Calculated properties

| compound | symmetry | case | functional | result |
|---|---|---|---|---|
| MgCdCl4 | - | 2D sheet | HSE06@PBE | electron affinity 3.09 eV |
| TaMoO4 | Cmmm | - | PBEsol | energy of formation -2.32 eV per atom |